First-principles data

| Crystal | Space group | Method | Bulk elastic modulus [GPa] |
|---|---|---|---|
| Er3Os4Ge13 | Pm-3n | r2SCAN | 130 |
| MoMnAlC | P-3m1, No. 164 | r2SCAN | 170 |
| Ag5Zn2Ga5 | C2/m | r2SCAN | 74 |
| Bi2SF4 | P42/mnm, No. 136 | r2SCAN | 108 |